Q: What does r2SCAN+rVV10 give for the Mössbauer hyperfine parameters of 121Sb in tetragonal Ba₂BiSb₂ in P4/mbm, No. 127?
A: The δ(Sb) relative to InSb is -0.81 mm/s, the quadrupole coupling eQV_zz at the Sb site is 16.44 mm/s, the main component V_zz of the EFG tensor at Sb is -37.5 ×10²¹ V/m² and the asymmetry parameter of the electric field gradient at Sb is 0.45.